DFT results

Cd2HgSe2Te (Cm) by Stillinger-Weber (force field) (remark: without LO-TO splitting) → top zone-centre optical mode 243 cm-1
In₃PdRh₂Y₃ (P6̄2m) by PET-OMAD-S (machine-learned potential) (remark: without LO-TO splitting) → top zone-centre optical mode 179 cm-1
IrNi₂Mn₃Si₆ (C2/m) by DFT-PBEsol (remark: without LO-TO splitting) → top zone-centre optical mode 393 cm-1
C₇H₁₀O₅ (P2₁) by rVV10 (remark: without LO-TO splitting) → top zone-centre optical mode 3177 cm-1
In₃Rh₄Y₂ (P3̄m1) by PET-OMat-S (machine-learned potential) (remark: without LO-TO splitting) → top zone-centre optical mode 187 cm-1
AlNaCs₂I₆ (P3̄m1) by PET-OMat-S (machine-learned potential) (remark: without LO-TO splitting) → top zone-centre optical mode 244 cm-1
CdSr₂H₆ (I4/mmm) by WC (remark: without LO-TO splitting) → top zone-centre optical mode 1291 cm-1
ordered Ba₁.₅Sr₀.₅FeO₃ (C2) by MACE-MPA-0 (machine-learned potential) (remark: without LO-TO splitting) → top zone-centre optical mode 409 cm-1
NaLaRu2O6 (P4/mmm) by SevenNet-l3i5 (machine-learned potential) (remark: without LO-TO splitting) → top zone-centre optical mode 638 cm-1
C₈H₈N₂O₂ (C2/c) by r2SCAN+D3(BJ) (remark: without LO-TO splitting) → top zone-centre optical mode 3208 cm-1
Be₃MgSeTe₃ (Amm2) by MACE-MPA-0 (machine-learned potential) (remark: without LO-TO splitting) → top zone-centre optical mode 501 cm-1
ReRbO₃Cl (P2₁/m) by MACE-MPA-0 (machine-learned potential) (remark: doubtful: it relaxed to a cell whose proportions differ from the given one's by over 8%; without LO-TO splitting) → top zone-centre optical mode 974 cm-1